- AgAuCl4, neutral Cl-on-Au antisite defect in a sheet, 36 atoms/cell: HISS ionization potential 8.41 eV
- Al2Ta [Pnma], Zr on the Ta site, substitution level 1/8: SG4 substitution energy -0.67 eV
- Hf5In3, film with its surfaces parallel to the (110) planes, t_film ≈ 11 Å, surface ∥ parent {100}_cubic, outermost In → Sn: r2SCAN density of states within about 0.2 eV of the Fermi level 0.847 states/eV per atom
- Ti5Pd [Cmmm], (100) surface, 8.7 Å film: PBEsol work function 4.28 eV
- Al5Mo [C2/c], Si on the Mo site, substitution level 1/6: r²SCAN-L (remark: doubtful: it includes the strain energy of another functional's geometry) substitution energy 3.65 eV
- AlFeGe [P4/nmm]: r²SCAN+rVV10 density of states within about 0.2 eV of the Fermi level 0.539 states/eV per atom
- GaPd5Pt6 [Immm], (001) surface plane, thickness t = 5.8 Å: PBEsol computed band gap 0.00 eV
- AsRu5Ta2 [Pbam]: r2SCAN lattice constant a 5.423 Å, lattice constant b 10.62 Å, lattice constant c 4.041 Å
- HfAuAl [P-6m2], (11-20) surface, 4.4 Å film: r2SCAN surface energy 1.72 J/m²
- AlMg3Zn [C2/m], (110) surface plane, thickness t = 8.4 Å: PBEsol computed band gap 0.00 eV
- YPt5Al2 [I4/mmm], (100) surface, 4.1 Å film: r²SCAN+SOC (remark: doubtful) density of states within about 0.2 eV of the Fermi level 0.483 states/eV per atom
- Y8GaP3Se4 [R-3m], Te substituting for Se (site 2 of 2), 1 in 8: r²SCAN+D3(BJ)-ATM (remark: doubtful: it includes the strain energy of another functional's geometry) substitution energy 1.16 eV
- H3Sn2PCO3Cl2 [P-1], Si on the P site, substitution level 1/4: HISS computed widest gap near the Fermi level 2.732 eV, computed gap between filled and empty levels 1.748 eV, net spin moment of the cell 1 μB, largest spin moment on one atom 0.178 μB
- MnZn12 [Im-3]: MACE-MPA-0 (machine-learned potential) bulk modulus 67 GPa
- AgAuCo2Sn4 [P2/m], neutral Ag vacancy defect, 32 atoms/cell: r2SCAN density of states within about 0.4 eV of the Fermi level 0.627 states/eV per atom
- Ag3GeS4 [Pmn21], (010) surface plane, thickness t = 13.6 Å: r2SCAN work function 6.10 eV
- GaRh2Ta [P4/mmm]: PET-OMat-S (machine-learned potential) bulk modulus 209 GPa
- Cl4Cu2KTl [I222], (010) surface plane, thickness t = 11.0 Å: WC (remark: doubtful: it includes the strain energy of another functional's geometry) surface energy 0.19 J/m²
- Y8SbAs3Te4 [R-3m], neutral H interstitial, 32-atom cell: r²SCAN+SOC density of states within about 0.4 eV of the Fermi level 0.344 states/eV per atom
- GePdZr [P21/m]: PET-OMAD-S (machine-learned potential) bulk modulus 148 GPa
- CoC4N2H4Cl2, nanosheet: HISS ionization potential 6.98 eV
- CaAl2O4 [P21/m]: BLYP (remark: doubtful: it includes the strain energy of another functional's geometry) energy of formation -3.27 eV per atom [experiment: CaAl2O4 (P21/c): formation enthalpy -2326.3 kJ/mol (298.15 K)]
- NiPd3Si4 [Pm], Ge on the Si site (site 2 of 4), substitution level 1/16: MS1 density of states within about 0.4 eV of the Fermi level 0.285 states/eV per atom
- MnO6Pd2 [P-31m], nanosheet, 1-layer: HSE06 mean electron mass 1.05 electron masses
- BiIrSc [F-43m], neutral Ar in an interstitial position, 24 atoms/cell: r2SCAN largest shift of a host atom 0.158 Å
- S2Sc5 [C2/c], (001) surface plane, thickness t = 15.5 Å: r²SCAN+D3(BJ)-ATM work function 3.37 eV
- GaNiPtSc [P63mc], (10-10) surface plane, thickness t = 7.2 Å: r²SCAN+rVV10 (remark: doubtful: it includes the strain energy of another functional's geometry) surface energy 2.25 J/m²
- ordered InP0.875As0.125 [Pmmm], neutral In vacancy defect (site 3 of 4), relative to the pure elements, supercell of 32 atoms: r²SCAN+SOC (remark: doubtful: it includes the strain energy of another functional's geometry) defect formation energy 2.30 eV
- RhSnZr6 [Pm-3], Au on the Rh site, substitution level 1/4: TM (remark: doubtful: it includes the strain energy of another functional's geometry) substitution energy -0.34 eV
- AuGaTe2 [I-42d]: SCAN (remark: doubtful: it includes the strain energy of another functional's geometry) energy of formation -0.27 eV per atom
- Nb8Ru [I4/mmm]: PET-OMat-S (machine-learned potential) (remark: without LO-TO splitting) top optical phonon 217 cm⁻¹
- Al8FeRh2 [Immm]: r2SCAN (remark: not the ground state) volume 14.6 Å³ per atom